Calculations on a sheet of SnS2 (two layers, parallel, S over Sn) with PBE+D3(BJ) yield an IP of 6.74 eV.
Calculations on a nanosheet of lead bromide (PbBr2) (two stacked monolayers, same orientation, bromine above deeper-lying bromine) with HSE06@PBE yield an IP of 7.48 eV.
Calculations on a nanosheet of InGaSSe (bilayer, 180° twist, S on top of Ga) with HSE06@PBE (remark: doubtful) yield an IP of 5.71 eV.
Calculations on a sheet of BiSbSe2Te (two layers, turned 180°, Se over Se) with revPBE+D3(BJ) yield an IP of 5.26 eV.
With HSE06@PBE, we obtain for a nanosheet of WSSe (bilayer, parallel stacking, S over W) (remark: doubtful) an IP of 4.53 eV.
With LDA, we obtain for a nanosheet of Hf2N2IBr (bilayer, 180° twist, I on top of Hf) (remark: doubtful) an IP of 5.56 eV.
With r2SCAN+rVV10, we obtain for a nanosheet of tungsten telluride (WTe2) an IP of 4.88 eV.
Calculations on a nanosheet of hafnium selenide (HfSe2) (bilayer, 180° twist, Se on top of Se) with PBE+D3(BJ) yield an IP of 5.45 eV.
With PBE+D3(BJ), we obtain for a nanosheet of ZrSSe (bilayer, 180° twist, S on top of S) an IP of 5.77 eV.
Calculations on a nanosheet of molybdenum selenide (MoSe2) (bilayer, parallel stacking, Se over Se) with PBE+D2 yield an IP of 5.28 eV.
With SCAN, we obtain for a nanosheet of platinum selenide (PtSe2) an IP of 5.90 eV.
Calculations on a nanosheet of PtSSe (bilayer, parallel stacking, S over Se) with RPBE (remark: doubtful) yield an IP of 4.86 eV.